Calculated properties

With rev-vdW-DF2, we obtain for the reaction Al(N(CH3)2)3* → Al(N(CH3)2)2* + N(CH3)2* on Al-terminated RuAl(100) precovered with 2.5 (Cp) per nm² (1.61 nm² cell) a Al-N distance in the transition state (breaking bond) of 2.80 Å, a magnitude of the transition state's imaginary frequency (rigid slab) of 64 cm-1, a net Bader charge on the adsorbate in the transition state of -0.13 e and a zero-point correction to the forward barrier of -0.10 eV.
Calculations on the reaction Al(Me-amd)* → Al* + Me-amd* on Al-terminated Ni2Al3(10-11) (Me-amd: N,N'-dimethylacetamidinate) with rev-vdW-DF2 yield a Al-N distance in the transition state (breaking bond) of 3.31 Å, a magnitude of the transition state's imaginary frequency (rigid slab) of 107 cm-1, a net Bader charge on the adsorbate in the transition state of -2.38 e and a zero-point correction to the forward barrier of -0.04 eV.
With rev-vdW-DF2, we obtain for the reaction Al(N(CH3)2)3* → Al(N(CH3)2)2* + N(CH3)2* on Al-terminated θ-CuAl2(001) precovered with 21.9 Cu per nm² (1.83 nm² cell) (remark: the layer has a lower arrangement that the search missed; the surface itself rearranges; the layer rearranges into a lower form than its reference; the layer is metastable) a Al-N distance in the transition state (breaking bond) of 2.69 Å, a magnitude of the transition state's imaginary frequency (rigid slab) of 160 cm-1, a net Bader charge on the adsorbate in the transition state of 0.15 e and a zero-point correction to the forward barrier of -0.05 eV.